With MGGAC, we obtain for BaIrO2 [Cmcm] (+2% biaxial strain in the (010) plane, other dimensions held) a density of states within about 0.2 eV of the Fermi energy of 0.417 states/eV per atom.
Calculations on tetragonal Ni2InBi [P4mm, #99] with DFT-PBEsol yield a density of states within about 0.2 eV of the Fermi energy of 0.449 states/eV per atom and a mean magnitude of the group velocity on the Fermi surface of 5.109 10⁵ m/s.
Calculations on orthorhombic NbV2CrN4 [Cmmm, #65] with optB88-vdW yield a density of states within about 0.2 eV of the Fermi energy of 0.814 states/eV per atom, an electron spin polarization in an energy window around EF of 0.97 % and a largest atomic spin magnetic moment of 1.974 μ_B.
With hybrid DFT (HSE06), we obtain for orthorhombic CuSbSe [Pmn21, #31] a density of states within about 0.2 eV of the Fermi energy of 0.253 states/eV per atom.
Calculations on LaCoH5 [Immm] with DFT-PBEsol yield a density of states within about 0.2 eV of the Fermi energy of 0.110 states/eV per atom.
With DFT-PBEsol, we obtain for tetragonal Co4Fe3Ni [P-4m2, #115] a density of states within about 0.2 eV of the Fermi energy of 1.046 states/eV per atom, an electron spin polarization in an energy window around EF of -56.07 %, a largest atomic spin magnetic moment of 2.510 μ_B and an orbital moment of the most magnetic element of 0.053 μ_B.
Calculations on Sc2FeAg [P4/mmm] with hybrid DFT (HSE06) yield a density of states within about 0.2 eV of the Fermi energy of 0.327 states/eV per atom and a mean magnitude of the group velocity on the Fermi surface of 7.267 10⁵ m/s.
With DFT (r2SCAN), we obtain for TaPdNi2 [P4/mmm] (on the lattice of TaFeNi2) a density of states within about 0.2 eV of the Fermi energy of 1.196 states/eV per atom, a mean magnitude of the group velocity on the Fermi surface of 2.194 10⁵ m/s, an electron spin polarization in an energy window around EF of 38.93 % and a largest atomic spin magnetic moment of 0.225 μ_B.
With DFT-PBEsol, we obtain for hexagonal Cd2WNbN4 [P-6m2, #187] a density of states within about 0.2 eV of the Fermi energy of 0.349 states/eV per atom.
With DFT (r2SCAN), we obtain for orthorhombic MnPd2 [Cmcm, #63] (remark: not the ground state) a density of states within about 0.2 eV of the Fermi energy of 0.395 states/eV per atom, an electron spin polarization in an energy window around EF of -25.68 %, an isotropic shear modulus μ (Hill approximation) of 29.70 GPa, an aggregate Young's modulus Y (VRH) of 83.57 GPa, a largest atomic spin magnetic moment of 4.257 μ_B and a VRH Poisson's ratio of 0.407. Experimentally, MnPd2 (orthorhombic, Pnma) has an ordered moment of 4 μB (powder, for Mn, sample with 32 at% Mn, neutron diffraction).
With hybrid DFT (HSE06), we obtain for tetragonal Pt2Si (diplatinum silicide) [I4/mmm, #139] ([110] axis strained uniaxially by -1%) a density of states within about 0.2 eV of the Fermi energy of 0.200 states/eV per atom, a mean magnitude of the group velocity on the Fermi surface of 12.91 10⁵ m/s, an E(ε) − E(0) of 2.323 meV/atom and a σ (uniaxial, tension positive) of -4.648 GPa.
Calculations on cubic HfWMn4 [F-43m, #216] with hybrid DFT (HSE06) yield a density of states within about 0.2 eV of the Fermi energy of 0.679 states/eV per atom.
Calculations on Co3Ni3Ge2Si2 [Cm] with HSEsol yield a density of states within about 0.2 eV of the Fermi energy of 0.450 states/eV per atom.
Calculations on tetragonal WFe3Ni4 [I4/mmm, #139] with MS-PBEl yield a density of states within about 0.2 eV of the Fermi energy of 0.546 states/eV per atom, an electron spin polarization in an energy window around EF of 10.40 % and a largest atomic spin magnetic moment of 2.807 μ_B.
With LAK, we obtain for RuPtP [F-43m] (+1% biaxial strain in the (110) plane) a density of states within about 0.2 eV of the Fermi energy of 0.326 states/eV per atom and a mean magnitude of the group velocity on the Fermi surface of 8.930 10⁵ m/s.
Calculations on orthorhombic TaIrCo2 [Amm2, #38] with SOGGA yield a density of states within about 0.2 eV of the Fermi energy of 0.820 states/eV per atom.